DFT results

Calculations on SeZn (R3m, no. 160) with DD-r²SCANH yield a calculated largest eigenvalue gap in the neighborhood of the Fermi level of 2.866 eV and a calculated energy separation between the highest filled and lowest empty states of 2.866 eV. When SeZn (F-43m) is measured, the band gap is 2.7 eV (bulk).
Calculations on MgPb3S4 (C2/m) with HSE06 yield a calculated largest eigenvalue gap in the neighborhood of the Fermi level of 0.440 eV and a calculated energy separation between the highest filled and lowest empty states of 0.440 eV.
With HSE06, we obtain for neutral interstitial cadmium in Cd₂S₅SeZn₄ (Cm, no. 8) (36-atom cell) a calculated largest eigenvalue gap in the neighborhood of the Fermi level of 1.004 eV and a calculated energy separation between the highest filled and lowest empty states of 0.399 eV.
With HSE03, we obtain for Cd₇S₄Se₃ (R3, no. 146) a calculated largest eigenvalue gap in the neighborhood of the Fermi level of 0.531 eV and a calculated energy separation between the highest filled and lowest empty states of 0.531 eV.
With HSE06, we obtain for wurtz-kesterite Cu₂S₄SiZn a calculated largest eigenvalue gap in the neighborhood of the Fermi level of 3.048 eV and a calculated energy separation between the highest filled and lowest empty states of 3.048 eV. In the lab, Cu2S4SiZn (α, orthorhombic) shows a band gap of 3.25 eV.
Calculations on Al₇AsGaN₇ (Pm, no. 6) with HSE06 yield a calculated largest eigenvalue gap in the neighborhood of the Fermi level of 0.628 eV and a calculated energy separation between the highest filled and lowest empty states of 0.628 eV.
Calculations on O substituting for N (site 2 of 4) in SnSi2N4 (Cc) (1 in 16) with PBE0 (remark: doubtful) yield a calculated largest eigenvalue gap in the neighborhood of the Fermi level of 1.647 eV.
Calculations on Pb2Sn2HgS5 (Cm) with PBEsol yield a calculated largest eigenvalue gap in the neighborhood of the Fermi level of 0.379 eV and a calculated energy separation between the highest filled and lowest empty states of 0.379 eV.